First-principles data

When positive charge carriers (holes) in 3R-zirconium dichloride (space group #160) is calculated with r2SCAN + spin-orbit coupling (remark: The undoped crystal's own electrons and holes change the coefficient by 10 μV/K or more up to 10¹⁸ per cm³ at 900 K, and the second set's often at heavier doping and lower temperature too. Those values hang on the gap, and on giving electrons and holes the same relaxation time. r2SCAN usually makes a gap too narrow. HSE06 gives these bands a gap of 1.36 eV), the absolute Seebeck coefficient S(T = 600 K) at doping level N = 1e+18 cm⁻³ is 657 μV K⁻¹, the absolute Seebeck coefficient S(T = 600 K) at doping level N = 1e+19 cm⁻³ is 460 μV K⁻¹, the absolute Seebeck coefficient S(T = 600 K) at doping level N = 1e+20 cm⁻³ is 263 μV K⁻¹ and the absolute Seebeck coefficient S(T = 600 K) at doping level N = 1e+21 cm⁻³ is 84 μV K⁻¹.
We ran HSE06 + spin-orbit coupling on positive charge carriers (holes) in Ag2 Hg1 S2 Sn1 Te2 (space group #42) and found that its absolute Seebeck coefficient S(T = 600 K) at doping level N = 1e+18 cm⁻³ is 35 μV K⁻¹, its absolute Seebeck coefficient S(T = 600 K) at doping level N = 1e+19 cm⁻³ is 414 μV K⁻¹, its absolute Seebeck coefficient S(T = 600 K) at doping level N = 1e+20 cm⁻³ is 261 μV K⁻¹ and its absolute Seebeck coefficient S(T = 600 K) at doping level N = 1e+21 cm⁻³ is 90 μV K⁻¹.
When positive charge carriers (holes) in Ca2V2O7 (calcium pyrovanadate) (space group #2) is calculated with r2SCAN + spin-orbit coupling (remark: The holes are so heavy that they may hop rather than move in bands, which the calculation assumes), the absolute Seebeck coefficient S(T = 600 K) at doping level N = 1e+18 cm⁻³ is 785 μV K⁻¹, the absolute Seebeck coefficient S(T = 600 K) at doping level N = 1e+19 cm⁻³ is 587 μV K⁻¹, the absolute Seebeck coefficient S(T = 600 K) at doping level N = 1e+20 cm⁻³ is 389 μV K⁻¹ and the absolute Seebeck coefficient S(T = 600 K) at doping level N = 1e+21 cm⁻³ is 195 μV K⁻¹.
We ran r2SCAN + spin-orbit coupling on positive charge carriers (holes) in O6 Sc1 W1 Y1 (space group #163) and found that its absolute Seebeck coefficient S(T = 600 K) at doping level N = 1e+18 cm⁻³ is 855 μV K⁻¹, its absolute Seebeck coefficient S(T = 600 K) at doping level N = 1e+19 cm⁻³ is 657 μV K⁻¹, its absolute Seebeck coefficient S(T = 600 K) at doping level N = 1e+20 cm⁻³ is 458 μV K⁻¹ and its absolute Seebeck coefficient S(T = 600 K) at doping level N = 1e+21 cm⁻³ is 260 μV K⁻¹.
We ran r2SCAN + spin-orbit coupling on n-type conduction in F6 In1 K1 Rb2 (space group #14) and found that its absolute Seebeck coefficient S(T = 600 K) at doping level N = 1e+18 cm⁻³ is -513 μV K⁻¹, its absolute Seebeck coefficient S(T = 600 K) at doping level N = 1e+19 cm⁻³ is -317 μV K⁻¹ and its absolute Seebeck coefficient S(T = 600 K) at doping level N = 1e+20 cm⁻³ is -138 μV K⁻¹.
When n-type conduction in Cu1 F6 Ta1 (space group #148) is calculated with r2SCAN + spin-orbit coupling (remark: The undoped crystal's own electrons and holes change the coefficient by 10 μV/K or more up to 10¹⁹ per cm³ at 900 K, and the second set's often at heavier doping and lower temperature too. Those values, of which some even have their sign reversed, hang on the gap, and on giving electrons and holes the same relaxation time. r2SCAN usually makes a gap too narrow. HSE06 gives these bands a gap of 2.69 eV; The electrons are so heavy that they may hop rather than move in bands, which the calculation assumes), the absolute Seebeck coefficient S(T = 600 K) at doping level N = 1e+18 cm⁻³ is -873 μV K⁻¹, the absolute Seebeck coefficient S(T = 600 K) at doping level N = 1e+19 cm⁻³ is -682 μV K⁻¹, the absolute Seebeck coefficient S(T = 600 K) at doping level N = 1e+20 cm⁻³ is -483 μV K⁻¹ and the absolute Seebeck coefficient S(T = 600 K) at doping level N = 1e+21 cm⁻³ is -284 μV K⁻¹.
We ran HSE06 + spin-orbit coupling on positive charge carriers (holes) in In2Se3 (indium(III) selenide) (space group #164) and found that its absolute Seebeck coefficient S(T = 600 K) at doping level N = 1e+18 cm⁻³ is 281 μV K⁻¹, its absolute Seebeck coefficient S(T = 600 K) at doping level N = 1e+19 cm⁻³ is 543 μV K⁻¹, its absolute Seebeck coefficient S(T = 600 K) at doping level N = 1e+20 cm⁻³ is 354 μV K⁻¹ and its absolute Seebeck coefficient S(T = 600 K) at doping level N = 1e+21 cm⁻³ is 163 μV K⁻¹.
We ran r2SCAN + spin-orbit coupling on positive charge carriers (holes) in O8 Sr6 Zr1 (space group #225) and found that its absolute Seebeck coefficient S(T = 600 K) at doping level N = 1e+18 cm⁻³ is 843 μV K⁻¹, its absolute Seebeck coefficient S(T = 600 K) at doping level N = 1e+19 cm⁻³ is 645 μV K⁻¹, its absolute Seebeck coefficient S(T = 600 K) at doping level N = 1e+20 cm⁻³ is 447 μV K⁻¹ and its absolute Seebeck coefficient S(T = 600 K) at doping level N = 1e+21 cm⁻³ is 250 μV K⁻¹.
We ran r2SCAN + spin-orbit coupling on electrons in BaAlH5 (space group Pna21) and found that its absolute Seebeck coefficient S(T = 600 K) at doping level N = 1e+18 cm⁻³ is -727 μV K⁻¹, its absolute Seebeck coefficient S(T = 600 K) at doping level N = 1e+19 cm⁻³ is -529 μV K⁻¹, its absolute Seebeck coefficient S(T = 600 K) at doping level N = 1e+20 cm⁻³ is -332 μV K⁻¹ and its absolute Seebeck coefficient S(T = 600 K) at doping level N = 1e+21 cm⁻³ is -145 μV K⁻¹.
When positive charge carriers (holes) in Bi1 In3 S4 (space group #9) is calculated with r2SCAN + spin-orbit coupling (remark: The undoped crystal's own electrons and holes change the coefficient by 10 μV/K or more up to 10¹⁸ per cm³ at 600 K and up to 10¹⁹ at 900 K, and the second set's often at heavier doping and lower temperature too. Those values, of which some even have their sign reversed, hang on the gap, and on giving electrons and holes the same relaxation time. r2SCAN usually makes a gap too narrow. HSE06 gives these bands a gap of 1.05 eV), the absolute Seebeck coefficient S(T = 600 K) at doping level N = 1e+18 cm⁻³ is 660 μV K⁻¹, the absolute Seebeck coefficient S(T = 600 K) at doping level N = 1e+19 cm⁻³ is 475 μV K⁻¹, the absolute Seebeck coefficient S(T = 600 K) at doping level N = 1e+20 cm⁻³ is 280 μV K⁻¹ and the absolute Seebeck coefficient S(T = 600 K) at doping level N = 1e+21 cm⁻³ is 98 μV K⁻¹.
We ran r2SCAN + spin-orbit coupling on electrons in BiInTe (space group Pnma) (remark: The undoped crystal's own electrons and holes change the coefficient by 10 μV/K or more up to 10¹⁹ per cm³ at 600 K and up to 10¹⁹ at 900 K, and the second set's often at heavier doping and lower temperature too. Those values hang on the gap, and on giving electrons and holes the same relaxation time. r2SCAN usually makes a gap too narrow. HSE06 gives these bands a gap of 0.37 eV) and found that its absolute Seebeck coefficient S(T = 600 K) at doping level N = 1e+18 cm⁻³ is -174 μV K⁻¹, its absolute Seebeck coefficient S(T = 600 K) at doping level N = 1e+19 cm⁻³ is -280 μV K⁻¹, its absolute Seebeck coefficient S(T = 600 K) at doping level N = 1e+20 cm⁻³ is -151 μV K⁻¹ and its absolute Seebeck coefficient S(T = 600 K) at doping level N = 1e+21 cm⁻³ is -62 μV K⁻¹.
When positive charge carriers (holes) in B20 ruthenium monosilicide is calculated with HSE06 + spin-orbit coupling, the absolute Seebeck coefficient S(T = 600 K) at doping level N = 1e+18 cm⁻³ is 175 μV K⁻¹, the absolute Seebeck coefficient S(T = 600 K) at doping level N = 1e+19 cm⁻³ is 484 μV K⁻¹, the absolute Seebeck coefficient S(T = 600 K) at doping level N = 1e+20 cm⁻³ is 329 μV K⁻¹ and the absolute Seebeck coefficient S(T = 600 K) at doping level N = 1e+21 cm⁻³ is 152 μV K⁻¹.
When electrons in CaTa2O6 (space group C2/m) is calculated with r2SCAN + spin-orbit coupling, the absolute Seebeck coefficient S(T = 600 K) at doping level N = 1e+18 cm⁻³ is -708 μV K⁻¹, the absolute Seebeck coefficient S(T = 600 K) at doping level N = 1e+19 cm⁻³ is -510 μV K⁻¹, the absolute Seebeck coefficient S(T = 600 K) at doping level N = 1e+20 cm⁻³ is -318 μV K⁻¹ and the absolute Seebeck coefficient S(T = 600 K) at doping level N = 1e+21 cm⁻³ is -159 μV K⁻¹.
We ran r2SCAN + spin-orbit coupling on positive charge carriers (holes) in Ga3 P1 Te3 (space group #8) (remark: The undoped crystal's own electrons and holes change the coefficient by 10 μV/K or more up to 10¹⁹ per cm³ at 300 K, up to 10²⁰ at 600 K and up to 10²⁰ at 900 K, and the second set's often at heavier doping and lower temperature too. Those values, of which some even have their sign reversed, hang on the gap, and on giving electrons and holes the same relaxation time. r2SCAN usually makes a gap too narrow. HSE06 gives these bands a gap of 0.38 eV) and found that its absolute Seebeck coefficient S(T = 600 K) at doping level N = 1e+18 cm⁻³ is -75 μV K⁻¹, its absolute Seebeck coefficient S(T = 600 K) at doping level N = 1e+19 cm⁻³ is -11 μV K⁻¹, its absolute Seebeck coefficient S(T = 600 K) at doping level N = 1e+20 cm⁻³ is 169 μV K⁻¹ and its absolute Seebeck coefficient S(T = 600 K) at doping level N = 1e+21 cm⁻³ is 49 μV K⁻¹.
We ran r2SCAN + spin-orbit coupling on n-type conduction in Bi6 O20 P4 Pb1 (space group #2) and found that its absolute Seebeck coefficient S(T = 600 K) at doping level N = 1e+18 cm⁻³ is -681 μV K⁻¹, its absolute Seebeck coefficient S(T = 600 K) at doping level N = 1e+19 cm⁻³ is -483 μV K⁻¹, its absolute Seebeck coefficient S(T = 600 K) at doping level N = 1e+20 cm⁻³ is -286 μV K⁻¹ and its absolute Seebeck coefficient S(T = 600 K) at doping level N = 1e+21 cm⁻³ is -99 μV K⁻¹.
When n-type conduction in B6 Cr2 Th1 (space group #71) is calculated with r2SCAN + spin-orbit coupling (remark: The undoped crystal's own electrons and holes change the coefficient by 10 μV/K or more up to 10²¹ per cm³ at 300 K, up to 10²¹ at 600 K and up to 10²¹ at 900 K, and the second set's often at heavier doping and lower temperature too. Those values, of which some even have their sign reversed, hang on the overlap, and on giving electrons and holes the same relaxation time. r2SCAN can close a real gap), the absolute Seebeck coefficient S(T = 600 K) at doping level N = 1e+18 cm⁻³ is 15 μV K⁻¹, the absolute Seebeck coefficient S(T = 600 K) at doping level N = 1e+19 cm⁻³ is 15 μV K⁻¹, the absolute Seebeck coefficient S(T = 600 K) at doping level N = 1e+20 cm⁻³ is 15 μV K⁻¹ and the absolute Seebeck coefficient S(T = 600 K) at doping level N = 1e+21 cm⁻³ is 11 μV K⁻¹.
We ran HSE06 + spin-orbit coupling on positive charge carriers (holes) in Ga2 S4 Te1 (space group #87) and found that its absolute Seebeck coefficient S(T = 600 K) at doping level N = 1e+18 cm⁻³ is 654 μV K⁻¹, its absolute Seebeck coefficient S(T = 600 K) at doping level N = 1e+19 cm⁻³ is 456 μV K⁻¹, its absolute Seebeck coefficient S(T = 600 K) at doping level N = 1e+20 cm⁻³ is 264 μV K⁻¹ and its absolute Seebeck coefficient S(T = 600 K) at doping level N = 1e+21 cm⁻³ is 113 μV K⁻¹.
When n-type conduction in Mo1 N3 Y1 (space group #11) is calculated with r2SCAN + spin-orbit coupling, the absolute Seebeck coefficient S(T = 600 K) at doping level N = 1e+18 cm⁻³ is -591 μV K⁻¹, the absolute Seebeck coefficient S(T = 600 K) at doping level N = 1e+19 cm⁻³ is -394 μV K⁻¹, the absolute Seebeck coefficient S(T = 600 K) at doping level N = 1e+20 cm⁻³ is -207 μV K⁻¹ and the absolute Seebeck coefficient S(T = 600 K) at doping level N = 1e+21 cm⁻³ is -77 μV K⁻¹.
When electrons in TeO2 (space group Fdd2) is calculated with r2SCAN + spin-orbit coupling, the absolute Seebeck coefficient S(T = 600 K) at doping level N = 1e+18 cm⁻³ is -567 μV K⁻¹, the absolute Seebeck coefficient S(T = 600 K) at doping level N = 1e+19 cm⁻³ is -371 μV K⁻¹, the absolute Seebeck coefficient S(T = 600 K) at doping level N = 1e+20 cm⁻³ is -198 μV K⁻¹ and the absolute Seebeck coefficient S(T = 600 K) at doping level N = 1e+21 cm⁻³ is -106 μV K⁻¹.
When n-type conduction in Bi4 Mg5 Sr1 (space group #164) is calculated with r2SCAN + spin-orbit coupling (remark: The undoped crystal's own electrons and holes change the coefficient by 10 μV/K or more up to 10¹⁹ per cm³ at 300 K, up to 10²⁰ at 600 K and up to 10²⁰ at 900 K, and the second set's often at heavier doping and lower temperature too. Those values hang on the gap, and on giving electrons and holes the same relaxation time. r2SCAN usually makes a gap too narrow. HSE06 gives these bands no gap), the absolute Seebeck coefficient S(T = 600 K) at doping level N = 1e+18 cm⁻³ is -93 μV K⁻¹, the absolute Seebeck coefficient S(T = 600 K) at doping level N = 1e+19 cm⁻³ is -135 μV K⁻¹, the absolute Seebeck coefficient S(T = 600 K) at doping level N = 1e+20 cm⁻³ is -180 μV K⁻¹ and the absolute Seebeck coefficient S(T = 600 K) at doping level N = 1e+21 cm⁻³ is -39 μV K⁻¹.
When holes in wurtzite BeS (space group P63mc) is calculated with HSE06 + spin-orbit coupling, the absolute Seebeck coefficient S(T = 600 K) at doping level N = 1e+18 cm⁻³ is 628 μV K⁻¹, the absolute Seebeck coefficient S(T = 600 K) at doping level N = 1e+19 cm⁻³ is 431 μV K⁻¹, the absolute Seebeck coefficient S(T = 600 K) at doping level N = 1e+20 cm⁻³ is 243 μV K⁻¹ and the absolute Seebeck coefficient S(T = 600 K) at doping level N = 1e+21 cm⁻³ is 98 μV K⁻¹.
We ran r2SCAN + spin-orbit coupling on positive charge carriers (holes) in F7 Sb2 (space group #11) and found that its absolute Seebeck coefficient S(T = 600 K) at doping level N = 1e+18 cm⁻³ is 713 μV K⁻¹, its absolute Seebeck coefficient S(T = 600 K) at doping level N = 1e+19 cm⁻³ is 515 μV K⁻¹, its absolute Seebeck coefficient S(T = 600 K) at doping level N = 1e+20 cm⁻³ is 319 μV K⁻¹ and its absolute Seebeck coefficient S(T = 600 K) at doping level N = 1e+21 cm⁻³ is 143 μV K⁻¹.
We ran r2SCAN + spin-orbit coupling on positive charge carriers (holes) in B2 Ir3 Tm1 (space group #191) (remark: The undoped crystal's own electrons and holes change the coefficient by 10 μV/K or more up to 10²¹ per cm³ at 300 K, up to 10²¹ at 600 K and up to 10²¹ at 900 K, and the second set's often at heavier doping and lower temperature too. Those values, of which some even have their sign reversed, hang on the overlap, and on giving electrons and holes the same relaxation time. r2SCAN can close a real gap. In the DFT code and without spin-orbit coupling, HSE06 gives these bands no gap) and found that its absolute Seebeck coefficient S(T = 600 K) at doping level N = 1e+18 cm⁻³ is -21 μV K⁻¹, its absolute Seebeck coefficient S(T = 600 K) at doping level N = 1e+19 cm⁻³ is -21 μV K⁻¹, its absolute Seebeck coefficient S(T = 600 K) at doping level N = 1e+20 cm⁻³ is -21 μV K⁻¹ and its absolute Seebeck coefficient S(T = 600 K) at doping level N = 1e+21 cm⁻³ is -20 μV K⁻¹.
We ran HSE06 + spin-orbit coupling on n-type conduction in Ag2PbO2 (silver plumbite) (space group #15) and found that its absolute Seebeck coefficient S(T = 600 K) at doping level N = 1e+18 cm⁻³ is -513 μV K⁻¹, its absolute Seebeck coefficient S(T = 600 K) at doping level N = 1e+19 cm⁻³ is -317 μV K⁻¹, its absolute Seebeck coefficient S(T = 600 K) at doping level N = 1e+20 cm⁻³ is -141 μV K⁻¹ and its absolute Seebeck coefficient S(T = 600 K) at doping level N = 1e+21 cm⁻³ is -59 μV K⁻¹.